{"formula": "LaReSbBi", "sg": "No. 139", "xc": "PBEsol", "electronic density of states near the Fermi level (within about 0.2 eV) [states/eV per atom]": 0.768}
{"formula": "CoCu", "sg": "No. 166", "case": "uniaxially strained by -0.75% along [11-20]", "xc": "PBE", "electronic density of states near the Fermi level (within about 0.2 eV) [states/eV per atom]": 0.932, "⟨vF⟩ [10⁵ m/s]": 3.531, "spin polarisation of the electronic states near the Fermi level [%]": -64.01, "highest spin moment of any atom [μ_B]": 1.602, "total energy per atom referenced to zero strain [meV atom⁻¹]": 0.484, "axial stress under uniaxial loading (tensile positive) [GPa]": -1.790}